- CsSnVO4 (P3m1, No. 156), temperature: 300: PET-OMAD, anharmonic (SCPH), static frequency at 300 K, on a structure that the potential relaxed and DFT didn't static SCPH frequency of the lowest zone-center optical mode at 300 K using an MLIP 41 cm⁻¹
- edgarbaileyite (Hg6Si2O7): r2SCAN meta-GGA net spin moment 0.00 μB/atom